| crystal | symmetry | method | plasma frequency [eV] | rms Fermi velocity [×10⁵ m/s] | resistivity times mean free path [×10⁻¹⁶ Ω m²] | lowest plasma frequency [eV] | highest plasma frequency [eV] | resistivity times mean free path along best axis [×10⁻¹⁶ Ω m²] |
|---|---|---|---|---|---|---|---|---|
| LaMg2Ni9 | R-3m | r²SCAN | 3.05 | 2.67 | 16.3 | 2.74 | 3.20 | 15.2 |
| Sr2PdSn2 | C2/m | r²SCAN | 2.96 | 4.59 | 27.6 | 2.21 | 3.70 | 18.2 |
| Nb4MoRh5 | Pmmm | r²SCAN | 6.55 | 5.61 | 6.86 | 5.68 | 7.06 | 6.00 |
| Sc3Cu3GeSi2 | P-62m | r²SCAN | 2.18 | 4.19 | 44.8 | 1.76 | 2.83 | 27.3 |
| Ti5IrPt4 | P4/mmm | r²SCAN | 4.61 | 4.42 | 10.8 | 3.92 | 4.92 | 9.46 |
| Co3Zn5 | Cmmm | r²SCAN | 6.19 | 8.11 | 12.3 | 6.01 | 6.36 | 11.9 |
| CrAlGe | Fdd2 | r²SCAN | 2.76 | 3.38 | 23.0 | 2.51 | 3.09 | 18.2 |
| Y3ScMg4 | P4/mmm | r²SCAN | 3.50 | 3.87 | 17.0 | 3.48 | 3.50 | 16.8 |
| Co2GaAl | P4/mmm | r²SCAN | 4.37 | 5.44 | 14.7 | 3.21 | 4.85 | 11.7 |
| Pd3Pt2In | P2_1/m | r²SCAN | 4.38 | 3.78 | 11.5 | 4.09 | 4.71 | 10.5 |
| V2Ni3Pt4 | C2/m | r²SCAN | 3.37 | 2.65 | 12.4 | 2.76 | 3.71 | 10.4 |
| SrAl2Ge2 | Pnma | r²SCAN | 0.58 | 2.61 | 430 | 0.32 | 0.82 | 247 |
| Ag5Zn3 | P4/mmm | r²SCAN | 8.78 | 13.4 | 8.85 | 8.67 | 8.83 | 8.35 |
| Ti3MoIr2 | Cmmm | r²SCAN | 3.43 | 4.33 | 19.9 | 3.00 | 3.84 | 15.0 |
| ZrAl | P4/mmm | r²SCAN | 5.40 | 5.61 | 9.87 | 4.68 | 5.72 | 8.74 |
| HfZr2Mn8Al | P3m1 | r²SCAN | 1.03 | 1.00 | 53.6 | 0.90 | 1.25 | 40.4 |